Computed values

Pd₃ScMg₂ (P4/mmm), neutral hydrogen interstitial defect, 24-site supercell
functional: DFT (PBEsol)
density of states within about 0.4 eV of the Fermi level: 0.430 states/eV per atom

AuPd2InSn2 (P-3m1), (10-10) surface, 11.9 Å film
functional: HSE06 hybrid DFT
computed band gap: 0.0 eV

scheelite-type WCaO₄
functional: r2SCAN meta-GGA
formation energy: -2.9 eV per atom
expt.: formation enthalpy = -1645.2 kJ/mol (single crystal, 298 K)

BaSe₃(001) surface (Cmcm), 8.8 Å thick layer
functional: PET-OMAD-S (machine-learned potential)
surface energy: 0.2 J/m²

L12 Rh₃Ti, antimony on the rhodium site, 1-in-24 replacement
functional: HSE06 hybrid DFT
density of states within about 0.4 eV of the Fermi level: 0.486 states/eV per atom

AlCuIrTi (F4̄3m)
functional: PET-OMAD-S (machine-learned potential)
formation energy: -0.7 eV per atom

Mo₄Ti₂Si₅ (C2/c), arsenic on the silicon site (next to 6 Mo, 3 Si and 1 Ti), 1-in-20 replacement
functional: r2SCAN+SOC
density of states within about 0.4 eV of the Fermi level: 0.593 states/eV per atom

Zr3GeSi (C2/m)
functional: rev-vdW-DF2
density of states within about 0.4 eV of the Fermi level: 0.721 states/eV per atom

Cu₂RhMg₃(110) surface (P4/mmm), 4.4 Å thick layer
functional: r2SCAN+SOC
work function: 3.5 eV

Ga₄CoIrSc₂ (Amm2)
functional: HISS
density of states within about 0.2 eV of the Fermi level: 0.470 states/eV per atom

ordered Y₂Hf₀.₅Ti₀.₅IrSi₂ (I4̄2m)
functional: SevenNet-0 (machine-learned potential)
volume: 20 Å³ per atom

M'-type TaGdO₄, vanadium on the tantalum site, 1-in-4 replacement
functional: r2SCAN meta-GGA
net spin moment of the cell: 28 μB
largest spin moment on one atom: 6.750 μB

Fe₃Mn (P4/mmm)
functional: PET-OMat-S (machine-learned potential)
volume: 11 Å³ per atom

Zr3TaSe8, neutral Se vacancy (site 3 of 4) in a sheet, 36-atom cell
functional: DFT (PBEsol)
density of states within about 0.4 eV of the Fermi level: 0.337 states/eV per atom

GaYO₃ (R3̄c)
functional: WC
hole mass (harmonic mean over directions): 1.088 m_e

ZrIn₃TlTe₄ (P1̄)
functional: r2SCAN meta-GGA
remark: doubtful: the gap is so narrow that the bands may be inverted
electron effective mass: 0.47 electron masses

Co₄FeMn₅(110) surface (P4/mmm), 5.9 Å thick layer
functional: DFT (PBEsol)
remark: doubtful
density of states within about 0.2 eV of the Fermi level: 1.136 states/eV per atom
spin polarisation near the Fermi level: 25.59 %
largest spin moment on one atom: 3.165 μB

Na2ThAg2Se4 (C2/m), (001) surface, 6.9 Å film
functional: HSE06 hybrid DFT
electron affinity: 2.2 eV

Sc₆GeTe₅(100) surface (C2/m), 10.0 Å thick layer
functional: r2SCAN meta-GGA
mean distance to the nearest neighbour: 2.748 Å
distance between the film's outermost nuclei: 9.143 Å
shortest distance between two atoms: 2.563 Å

CsPo (P63/mmc)
functional: DFT (PBEsol)
bulk modulus: 16 GPa

Sr₂AsBr (I4₁/amd)
functional: SOGGA
volume: 31 Å³ per atom

CsLiTeCl6 (P312), (11-20) surface, 6.6 Å film
functional: r2SCAN meta-GGA
computed smallest direct gap: 1.822 eV

SnIn₂Ni₆Sb(112̄0) surface (P6̄m2), 8.3 Å thick layer
functional: HSE06 hybrid DFT
computed band gap: 0.0 eV

Cu₂CoAl₂ (Fmmm)
functional: TM
density of states within about 0.4 eV of the Fermi level: 0.304 states/eV per atom
spin polarisation near the Fermi level: 19.96 %
largest spin moment on one atom: 0.638 μB

Ca₄S₃(101̄1) surface (R3̄m), 10.2 Å thick layer
functional: DFT (PBEsol)
work function: 3.7 eV

Ag₂Y₃Si₄ (C2/m), neutral interstitial silicon, 27-site supercell
functional: HSE06 hybrid DFT
density of states within about 0.4 eV of the Fermi level: 0.256 states/eV per atom

Pd₃Te₄ (Fd3̄m)
functional: HSE12s
density of states within about 0.4 eV of the Fermi level: 0.449 states/eV per atom

ordered InSe₀.₅S₀.₅(110) surface (Pmn2₁), 11.4 Å thick layer
functional: vdW-DF3-opt1
computed smallest direct gap: 0.716 eV

NbAlO₄(001) surface (P2/c), 4.9 Å thick layer
functional: HSE06 hybrid DFT
surface energy: 1.2 J/m²

PdCeSb₂ (P4/nmm), neutral palladium-on-antimony antisite defect (8-fold site), relative to the pure elements, supercell of 32 atoms
functional: MACE-MPA-0 (machine-learned potential)
formation energy: 0.3 eV

ZnNi₄(101̄1) surface (R3̄m), 8.6 Å thick layer
functional: r2SCAN meta-GGA
magnetic moment: 0.5 μB per atom

ZnLiFrPo₂ (I4̄m2)
functional: r2SCAN+D3(BJ)-ATM
hole mass (harmonic mean over directions): 0.303 m_e